Calculated properties

With r2SCAN ΔSCF on r2SCAN+rVV10 geometries, we obtain for a Ta atom (in C16H40N4Ta, which has no bond to the surface; bonded to 4 N) of reacted Ta(NtBu)(NEt2)3 (turned into C16H40N4Ta (with H from the slab, with no bond to the surface)) on Ru(0001) with 1 ML of H in fcc sites (coverage 0.63 per nm²) (remark: not checked against measurements; other products may be lower; less sure for a transition metal in a compound) an initial-state part of the Ta 4f7/2 shift (relative to Ta bonded to 4 N in gaseous Ta(NtBu)(NEt2)3, after adding the adsorbate-free surface's work function) of 2.46 eV.